Computed values

| Compound | Case | Method | Remark | Mean electronic dielectric constant |
|---|---|---|---|---|
| tetragonal (P42/nmc) HfO2 with Yb on 6.25% of the cation sites and compensating vacancies on 1.56% of the O sites | stress-free, one quasi-random Hf30Yb2O63 cell | r2SCAN+rVV10 | not checked against measurements | 4.72 |